DFT results

- CCHCHCHCC + O → CCCHCHCC + OH reaction with all species adsorbed on Mo(321): rev-vdW-DF2 (remark: not checked against measurements) reaction energy (each species adsorbed separately) 0.65 eV
- gas-phase dissociative ionization e⁻ + WO2H(OiPr) → WO2H⁺ + OiPr + 2 e⁻: ωB97M-V//ωB97X-D3(BJ) (remark: not checked against measurements) thermochemical threshold energy at 0 K 14.20 eV
- loss of NH2⁺ from gaseous Mo(NH2)2⁺ to leave neutral Mo(NH2): ωB97M-V//ωB97X-D3(BJ) (remark: not checked against measurements; a structure keeps a stray imaginary mode) dissociation energy at 0 K 7.87 eV
- polar o-phase (Pca21) Hf0.5Zr0.5O2 (001) film with 6 layers of metal ions and vacuum on both sides, alternating hafnium and zirconium planes, polar c axis, 2 HF taken up for every 26 Å² of each face, faces designated by the polarization as cut: HSE06 on r²SCAN+rVV10 geometries (remark: not checked against measurements) energy of the crystal that it was cut from relative to the bulk monoclinic (P21/c) phase 67.1 meV per cation
- Ge on Se's site in free-standing monolayer InSe: hybrid DFT (HSE06) (remark: such sites, shapes and spins missed their lab check) net spin moment (charge 0) 0.0 μB, distance from the Ge atom to its nearest neighbour, In (charge 0) 2.51 Å, Bader charge of the Ge atom (charge 0) -0.51 e, net spin moment (charge -1) 1 μB, distance from the Ge atom to its nearest neighbour, In (charge -1) 2.59 Å, Bader charge of the Ge atom (charge -1) -0.36 e
- amorphous Ga2O3, Ga atom (bonded to 4 O; to 5 O without the defect; 3.02 Å from the defect) at an O vacancy holding one H (charge +1; as H on metal; the missing O was bonded to 3 Ga; nearest metals Ga at 1.7 Å, Ga at 1.8 Å, Ga at 2.4 Å, Ga at 3.0 Å and Ga at 3.1 Å): HSE06 on r²SCAN geometries (remark: such values missed their lab check; a learned potential made the glass; includes a lasting rearrangement of the glass) quadrupole coupling C_Q of ⁷¹Ga 23.1 MHz
- the gas-phase ion-pair formation e⁻ + C2H5 → C2H4⁺ + H⁻ + e⁻, parent molecule: ethyl radical: PBE0-D3(BJ)//ωB97X-D3(BJ) (remark: not checked against measurements) thermochemical threshold energy at 0 K 11.29 eV
- dissociation step *Co(C2H4)Cl → *CoCl + *C2H4 on the (110) facet of CoAl terminated by both Al and Co: harmonic transition-state theory on RPBE//rev-vdW-DF2 (remark: the program warned about an electronic state) log10 of the backward rate constant in s⁻¹ (300 °C, per site at unit coverages) 4.2
- MnP-type NiSi in Pnma, Co–vacancy pair moving on the Ni sublattice, path: the lowest for long-range travel along one line: DFT (r2SCAN) (remark: not checked against measurements) migration barrier 2.70 eV
- Sn-doped polar orthorhombic (Pca2_1) Hf0.5Zr0.5O2 with Sn on 6.25% of the cation sites and uncompensated vacancies on 1.56% of the O sites, σ = 0, single SQS configuration, Hf15Zr15Sn2O63: HSE06 on r²SCAN+rVV10 geometries (remark: not checked against measurements) calculated band gap (counting any defect levels) 3.6 eV
- α-cristobalite SiO2(101) with 4.9 Si-CH3 per nm², band of the umbrella of CH3 bonded to Si (mixed with the Si-C stretch of CH3 bonded to Si; 8 modes per cell), computational cell 1.6 nm² in area: DFT (PBEsol) (remark: such values missed their lab check in r2SCAN+rVV10) harmonic wavenumber (intensity-weighted mean) 1224 cm-1
- gaseous ZrF2(NH2)⁻, singlet, anion of: amidodifluorozirconium: ωB97X-D3(BJ) Hirshfeld charge on the Zr atom 0.00 e, Hirshfeld charge on each F atom -0.35 e, Hirshfeld charge on the amido ligand -0.30 e
- single Nb-for-W substitution in a freestanding 2H-WSe2 monolayer strained in plane to εxx = εyy = +2%: hybrid DFT (HSE06) most stable charge with Fermi level in mid gap -1 e, highest stable charge 0.00 e, lowest stable charge -1 e
- CH3C(C)C(CH2)O + O → CH3C(C)C(CH)O + OH reaction with all species adsorbed on Ru(0001): r²SCAN+rVV10//rev-vdW-DF2 (remark: not checked against measurements) reaction energy (each species adsorbed separately) 0.87 eV
- calcium monovacancy on the mixed calcium–silicon termination of CrB-type CaSi(001), ideal bulk termination: PBEsol + transition-state theory with r²SCAN vibrations (remark: the same calculation in r2SCAN missed its lab check on pure metals' adatoms; its lowest form is Si vacancy plus Si on Ca's site; this ideal face wouldn't be stable in equilibrium) log10 of the defect's own diffusion coefficient in cm²/s at 300 °C (along [100]) -17.5
- the gas-phase dissociation AlCpH⁻ (rearranged) → AlH⁻ + Cp: ωB97M-V//ωB97X-D3(BJ) (remark: not checked against measurements) dissociation energy at 0 K 3.17 eV
- aqueous GeH(OH)2-SiH3 + HF2⁻ reaction (Ge–Si cleavage, SiGe cluster model), 3 extra explicit H2O, [etchant] = 1 M, associative alternative to the lowest pathway found: r²SCAN-D4/SMD//B3LYP-D4 (remark: this method missed its lab check; ωB97M-V's barriers for Ge and SiGe are far above those from measured etch rates) Gibbs energy barrier at 25 °C (largest rise from the reactants or any minimum reached first) 133.7 kJ/mol
- gaseous AlMe2(OAc), name: (acetato)dimethylaluminium: ωB97M-V//ωB97X-D3(BJ) change in the cation's energy on relaxing from the neutral's geometry -0.81 eV
- the reaction MoO(NH)* → Mo(NH)* + O* on Mo/N-terminated β-Mo2N(001): RPBE//rev-vdW-DF2 (remark: the saddle has no imaginary mode on a rigid slab) activation barrier from the adsorbed reactant 2.33 eV
- amorphous Al2O3 with 7.2 OH per nm², Cl atom (bonded to Si; one of 2 alike) of intact adsorbed SiCl2, coverage 0.90 per nm²: HSE06 ΔSCF on r²SCAN+rVV10 geometries (remark: not checked against measurements; one small patch, and a learned potential made the glass; the surface is metastable, as it has a lower form; at best metastable, as a reacted form is lower; a bond of the surface opens) core-level Cl 2p3/2 binding-energy shift (relative to Cl bonded to Si in gaseous SiCl2) -2.26 eV
- amorphous In-Zn oxide (In:Zn = 1:3), In atom (bonded to 5 O and 1 H; to 6 O without the defect; 1.87 Å from the defect) at an O vacancy holding one H (charge +1; as H on metal; the missing O was bonded to 3 In and 1 Zn; nearest metals Zn at 2.0 Å, In at 2.1 Å, In at 2.2 Å, In at 2.7 Å and Zn at 2.8 Å): LAK on r²SCAN geometries (remark: such values missed their lab check, which had only other elements; a learned potential made the glass) quadrupole coupling C_Q of ¹¹⁵In -217 MHz
- interstitial-type H defect near the boundary of non-crystalline Al2O3 on non-crystalline InGa3Zn2O8, 1.9 Å from interface 1 in a-Al2O3, bonded to 1 O for q = +1 and to 1 Ga for q = -1: TASK (remark: one site in one model; shallow levels aren't counted) stable charge across the gap of amorphous InGa3Zn2O8 1 e
- reaction of adsorbed MoO2Br2 with adsorbed Si to form adsorbed MoO2Br and adsorbed SiBr on the Si-terminated (112) surface of MoSi2 in the tetragonal structure: harmonic transition-state theory on optB88-vdW//rev-vdW-DF2 (remark: the same calculation in rev-vdW-DF2 missed its lab check on barriers; the surface itself rearranges) log10 of the backward rate constant in s⁻¹ (300 °C, per site at unit coverages) 0.4
- O vacancy decorated with H and F near the interface of amorphous Al2O3 on amorphous InGaZnO4, in the amorphous InGaZnO4, 2.4 Å away from interface 1: hybrid DFT (HSE06) (remark: one site in one model) net spin moment (charge state +2) 0.00 μB